When CdMnGeO4 (Pnma, orthorhombic) is calculated with r2SCAN+U+rVV10, the calculated density is 5.58 g cm⁻³ and the E_compound − E_competing phases is 1 meV/atom.
We ran r2SCAN meta-GGA on spinel CuZr2S4 and found that its calculated density is 4.42 g cm⁻³, its E_compound − E_competing phases is -1 meV/atom, its energy of cohesion is 5.42 eV per atom and its total DOS at the Fermi energy is 0.40 per eV per atom.
When Ni11Sb (P-3m1, trigonal) is calculated with GGA-PBEsol, the calculated density is 9.59 g cm⁻³, the E_compound − E_competing phases is 40 meV/atom and the total DOS at the Fermi energy is 1.78 per eV per atom.
When BaYCuO3 (P2/c, monoclinic) is calculated with r2SCAN meta-GGA, the calculated density is 5.27 g cm⁻³, the E_compound − E_competing phases is 47 meV/atom and the energy of cohesion is 5.76 eV per atom.
When MnCoGe2 (P21, monoclinic) is calculated with r2SCAN meta-GGA, the calculated density is 8.27 g cm⁻³, the E_compound − E_competing phases is 169 meV/atom, the energy of cohesion is 3.94 eV per atom and the total DOS at the Fermi energy is 0.48 per eV per atom.
We ran r2SCAN meta-GGA on Pd3Si (Cmcm, orthorhombic) (spin-unpolarized) and found that its calculated density is 9.96 g cm⁻³, its energy of cohesion is 4.83 eV per atom and its total DOS at the Fermi energy is 0.366 per eV per atom. Measurements on Pd3Si (Pnma) find a density of 10.118 g/cm³ (X-ray).
We ran r2SCAN meta-GGA on ZrSnGe (Cmcm) and found that its calculated density is 6.95 g cm⁻³ and its E_compound − E_competing phases is 91 meV/atom.
We ran r2SCAN meta-GGA on AgTiVO5 (P21/c, monoclinic) and found that its calculated density is 4.53 g cm⁻³, its E_compound − E_competing phases is 18 meV/atom and its energy of cohesion is 5.69 eV per atom.
We ran r2SCAN meta-GGA on SrTiNb2N5 (P4/nbm, tetragonal) and found that its calculated density is 5.68 g cm⁻³, its E_compound − E_competing phases is 105 meV/atom, its energy of cohesion is 6.06 eV per atom and its total DOS at the Fermi energy is 0.38 per eV per atom.
We ran r2SCAN meta-GGA on BaFeZnAs2 (P4/nmm, tetragonal) and found that its calculated density is 6.10 g cm⁻³, its E_compound − E_competing phases is 13 meV/atom, its energy of cohesion is 3.53 eV per atom and its total DOS at the Fermi energy is 0.03 per eV per atom.
When Ag5AlS4 (P21, monoclinic) is calculated with r2SCAN+rVV10, the calculated density is 5.91 g cm⁻³, the E_compound − E_competing phases is 44 meV/atom and the energy of cohesion is 3.57 eV per atom.
We ran r2SCAN meta-GGA on CsAg2F6 (P4/m, tetragonal) and found that its calculated density is 4.79 g cm⁻³, its E_compound − E_competing phases is 49 meV/atom, its energy of cohesion is 2.98 eV per atom and its total DOS at the Fermi energy is 0.17 per eV per atom.
We ran r2SCAN meta-GGA on SrInO2(NO2) (P1, triclinic) and found that its calculated density is 4.79 g cm⁻³, its E_compound − E_competing phases is 159 meV/atom and its energy of cohesion is 4.49 eV per atom.
When V3Cr5Ag2 (P4/nmm, tetragonal) is calculated with r2SCAN meta-GGA, the calculated density is 7.44 g cm⁻³, the E_compound − E_competing phases is 33 meV/atom, the energy of cohesion is 3.69 eV per atom and the total DOS at the Fermi energy is 0.64 per eV per atom.
When BaTi4Cu2 (P63/mmc, hexagonal) is calculated with r2SCAN meta-GGA, the calculated density is 4.88 g cm⁻³, the E_compound − E_competing phases is 256 meV/atom, the energy of cohesion is 3.92 eV per atom and the total DOS at the Fermi energy is 0.84 per eV per atom.
When Mn3TiO6 (P31m, trigonal) is calculated with r2SCAN+U, the calculated density is 4.81 g cm⁻³ and the E_compound − E_competing phases is 97 meV/atom.
We ran r2SCAN meta-GGA on Mn2CuBe7Al2 (R-3m, rhombohedral) and found that its calculated density is 4.05 g cm⁻³, its E_compound − E_competing phases is 14 meV/atom, its energy of cohesion is 3.86 eV per atom and its total DOS at the Fermi energy is 0.30 per eV per atom.
We ran r2SCAN+U on Na2Ti7V2TcO22 (R-3, rhombohedral) and found that its calculated density is 4.25 g cm⁻³ and its E_compound − E_competing phases is 123 meV/atom.
We ran r2SCAN meta-GGA on Mn23Si6 (Fm-3m) and found that its calculated density is 6.15 g cm⁻³, its E_compound − E_competing phases is 208 meV/atom, its energy of cohesion is 3.55 eV per atom and its total DOS at the Fermi energy is 0.46 per eV per atom.
We ran r2SCAN+rVV10 on Sc2Ag3Sb3 (Cmcm, orthorhombic) and found that its calculated density is 7.25 g cm⁻³, its E_compound − E_competing phases is 37 meV/atom, its energy of cohesion is 3.82 eV per atom and its total DOS at the Fermi energy is 0.25 per eV per atom.
When NaBaP (P63/mmc, hexagonal) is calculated with r2SCAN meta-GGA, the calculated density is 3.71 g cm⁻³, the E_compound − E_competing phases is 53 meV/atom and the energy of cohesion is 3.09 eV per atom.
We ran r2SCAN+rVV10 on SnS3 (P-421m, tetragonal) and found that its calculated density is 4.22 g cm⁻³, its E_compound − E_competing phases is 309 meV/atom and its energy of cohesion is 3.26 eV per atom.
When La2SnO4 (P31) is calculated with r2SCAN+rVV10, the calculated density is 5.67 g cm⁻³, the E_compound − E_competing phases is 197 meV/atom and the energy of cohesion is 6.27 eV per atom.
When ScTi4CoPd14 (P4/mmm, tetragonal) is calculated with GGA-PBEsol, the calculated density is 10.27 g cm⁻³, the E_compound − E_competing phases is 45 meV/atom and the total DOS at the Fermi energy is 0.25 per eV per atom.
When AcCoO3 (Pm-3m, cubic) is calculated with r2SCAN+U, the calculated density is 9.18 g cm⁻³ and the E_compound − E_competing phases is 5 meV/atom.
We ran r2SCAN meta-GGA on CrRhSn2 (P-4n2, tetragonal) and found that its calculated density is 7.75 g cm⁻³, its E_compound − E_competing phases is 233 meV/atom, its energy of cohesion is 3.93 eV per atom and its total DOS at the Fermi energy is 0.35 per eV per atom.
When La2Co2S5 (Pnma, orthorhombic) is calculated with r2SCAN+rVV10, the calculated density is 5.05 g cm⁻³, the E_compound − E_competing phases is 62 meV/atom and the energy of cohesion is 5.33 eV per atom.
When Nd2Pd2Pb (P4/mbm, tetragonal) is calculated with r2SCAN meta-GGA, the calculated density is 9.74 g cm⁻³ and the total DOS at the Fermi energy is 0.548 per eV per atom.
We ran r2SCAN meta-GGA on GaSiBO5 (C2/c, monoclinic) and found that its calculated density is 3.37 g cm⁻³, its E_compound − E_competing phases is 97 meV/atom and its energy of cohesion is 5.99 eV per atom.
We ran r2SCAN meta-GGA on GaHf2O4 (Pm, monoclinic) and found that its calculated density is 8.57 g cm⁻³, its E_compound − E_competing phases is 93 meV/atom, its energy of cohesion is 7.01 eV per atom and its total DOS at the Fermi energy is 0.06 per eV per atom.
When ScHfPt6 (R-3m) is calculated with r2SCAN meta-GGA, the calculated density is 18.20 g cm⁻³, the E_compound − E_competing phases is -4 meV/atom, the energy of cohesion is 6.71 eV per atom and the total DOS at the Fermi energy is 0.42 per eV per atom.
We ran r2SCAN meta-GGA on La3RuPb (Cmcm) and found that its calculated density is 7.46 g cm⁻³, its E_compound − E_competing phases is 89 meV/atom, its energy of cohesion is 4.69 eV per atom and its total DOS at the Fermi energy is 0.82 per eV per atom.